Calculated properties

Crystal & Symmetry & Case & Theory & Remark & Result & experiment \\
\hline
TaNiGe & Pnma & (010) surface, 5.6 Å film & r²SCAN & - & work function 4.76 eV & - \\
tetragonal ScSrSb & P4/nmm & neutral interstitial strontium (Srᵢ), 24 atoms per supercell & MS-B86bl & - & density of states within about 0.4 eV of the Fermi level 0.968 states/eV per atom & - \\
tetragonal CuTiSb & I4/mmm & neutral titanium vacancy (VTi), 30-atom host supercell, chemical potentials taken from the elemental phases & DFT-LDA & doubtful: it includes the strain energy of another functional's geometry & formation energy 0.81 eV & - \\
cubic ZnAgPd₂ & Fm3̄m & cobalt-for-palladium substitution (CoPd), on 1 of 16 sublattice sites & r²SCAN & doubtful: the run may have ended in a false, metastable or unconverged electronic or spin state & density of states within about 0.4 eV of the Fermi level 0.305 states/eV per atom; spin polarisation near the Fermi level -23.67 %; net spin moment of the cell 1.284 μB; largest spin moment on one atom 1.836 μB & - \\
orthorhombic AlY₂ (001) & Pnma & 4.7-Å-thick slab & optB88-vdW & doubtful: it includes the strain energy of another functional's geometry & surface energy 1.36 J/m² & - \\
Nb4GaC2P & P-6m2 & Sn substituting for Ga, 1 in 4 & GGA-PBEsol & - & density of states within about 0.4 eV of the Fermi level 0.391 states/eV per atom & - \\
Ag7Cu3 & P4/mmm & (110) surface, 8.1 Å film & r2SCAN+rVV10 & - & computed band gap 0.00 eV & - \\
monoclinic ordered Sn₀.₅Ge₀.₅Bi₂Te₄ & P2/m & - & r2SCAN+rVV10 & - & lattice constant a 7.592 Å; lattice constant b 4.373 Å; lattice constant c 14.28 Å; density 7.287 g/cm³; mean distance to the nearest neighbour 3.046 Å; β of the conventional cell 100.1 ° & - \\
orthorhombic TeSe (001) & P2₁2₁2₁ & 16.8-Å-thick slab & HSE & - & computed band gap 0.98 eV & bulk Se0.5Te0.5 (alloy, P3121): optical gap 0.75 eV (approximate, nominal composition, optical absorption) \\
2H-Ag & - & molybdenum substitutional (MoAg), on 1 of 36 sublattice sites & HSE & - & density of states within about 0.4 eV of the Fermi level 0.249 states/eV per atom; spin polarisation near the Fermi level 3.63 %; net spin moment of the cell 3.814 μB; largest spin moment on one atom 3.397 μB & - \\
Sr2MgPt4Ga3 & P-4m2 & neutral Ga vacancy (8-fold site), 40-atom cell & r²SCAN & - & mean outward shift of the defect site's first shell of neighbours 0.058 Å; largest shift of a host atom 0.217 Å & - \\
triclinic ordered SrPb₂O₂Br₁.₅Cl₀.₅ & P1 & - & r2SCAN+rVV10 & - & hole mass (harmonic mean over directions) 2.947 m_e; energy of mixing from SrPb2O2Cl2 and SrPb2O2Br2 in the C2/m structure 0.828 meV/atom & - \\
triclinic SnIn₅SbAs₂Te & P1 & - & r²SCAN & - & mean distance from As to its 4 nearest neighbours 2.669 Å & - \\
SrS3 & Aea2 & (100) surface, 6.7 Å film & rSCAN & doubtful: it includes the strain energy of another functional's geometry & surface energy 0.32 J/m² & - \\
monoclinic ordered CsK₀.₅Rb₀.₅Te₂Se & Cm & - & HSE & - & formation energy -0.81 eV per atom & - \\
rhombohedral Y₂MgGeO₆ & R3̄ & - & r²SCAN & - & volume 10.9 Å³ per atom & - \\